Computed values

Pt2Cu5Fe in I4/mmm | rev-vdW-DF2 (remark: not the ground state) | density of states within about 0.4 eV of the Fermi level: 0.581 states/eV per atom | spin polarisation near the Fermi level: -47.98 % | largest spin moment on one atom: 2.929 μB